VNbTiO6 (P21) was studied in r2SCAN, with HSE06's ε∞, where its static dielectric constant equals 146.
Within perturbation theory for the dielectric response (r2SCAN), Be3PoTe2 (P3m1) is found to have an electronic permittivity behind the polarons of 7.35.
Within r2SCAN+U, Ni2K5O4F (P4/ncc) is found to have a volume of 20 Å³ per atom.
Within phonons alone in r2SCAN, at 300 K, AlScSi (Cmcm) (spin-orbit: if heavy) is found to have a phonon-limited resistivity at 300 K in r2SCAN, with any correction for spin-orbit coupling of 13.12 μΩ cm and a mean free path of electrons at 300 K in r2SCAN, with any correction for spin-orbit coupling of 10.9 nm.
Within DFT (r2SCAN), ScCa4N3 (R-3m) is found to have a net magnetic moment of 0.0 μB per atom.
a (201)-oriented Al2Ni2O7 surface (C2/m) (without spin polarization) was studied in DFT (r2SCAN), where its surface energy equals 1.1 J/m².
ZnCdBaP2 (P3m1) was studied in DFT (r2SCAN), where its electronic permittivity by r2SCAN equals 10.33.
Within DFT (r2SCAN), a (11-20)-oriented InZnMg3AsSe4 surface (R3m) is found to have a surface energy of 0.5 J/m².
BeGeP2 (I-42d) was studied in r2SCAN+rVV10, where its formation energy equals -0.3 eV per atom.
Within DFT (r2SCAN), Pt3Ni3Co2Fe (Pmmm) is found to have a bulk modulus of 223 GPa.
Within DFT (r2SCAN), Os2BaP2 (I4/mmm) is found to have a shear modulus of 53 GPa and a Young's modulus of 136 GPa.
Cs4Te3S3 (P21) was studied in DD-RSH-CAM with spin-orbit coupling, where its theoretical excess of the least direct gap over the band gap by DD-RSH-CAM equals 0.08 eV.
GeSeS (Cc) was studied in DFT (r2SCAN), where its theoretical least direct gap equals 2.23 eV.
Within DFT (r2SCAN), SrHfV2O8 (P-1) is found to have a volume of 12 Å³ per atom.
AlZnON (Pna21) was studied in DFT (r2SCAN), where its bulk modulus equals 166 GPa.
Within hybrid DFT (HSE06), PtSiS (P213) is found to have a theoretical band gap of 2.0 eV.